DFT results

## Ta$_{5}$N$_{6}$ (#193), diffusion of interstitial F, highest-energy transition state of 3D migration, F with 2 Ta and 4 N neighbors, host Ta off-site
DFT (r2SCAN) results
remark: the real crystal is probably full of vacancies, unlike this ideal one
shortest fluorine-tantalum distance: 1.90 Å
shortest fluorine-nitrogen distance: 2.19 Å
F–vacancy distance (vacancy on the nearest ideal Ta site): 0.34 Å